MnNi<sub>2</sub>Rh<sub>3</sub> (space group Cmmm); r2SCAN; mean Bader charge on manganese atoms 0.86 e; mean Bader charge on nickel atoms 0.13 e; mean Bader charge on rhodium atoms -0.37 e
Ba<sub>3</sub>Mg<sub>2</sub>Au<sub>4</sub>Ga<sub>2</sub> (space group P-3m1); r2SCAN; spectral width of the hyperbolic regime 0.00 eV; average interband contribution to Im(ε) in the 800–2500 nm range 31
Rb<sub>2</sub>PuAs<sub>2</sub>O<sub>6</sub> (space group C2/m); r2SCAN; electron effective mass 7.10 mₑ
Pr<sub>3</sub>Pt<sub>2</sub> (space group R-3); r2SCAN; absorption cross section per unit volume of a small sphere in water from 400 to 700 nm 22 μm²/μm³; absorption cross section per unit volume of a small sphere in water from 700 to 1350 nm 5.1 μm²/μm³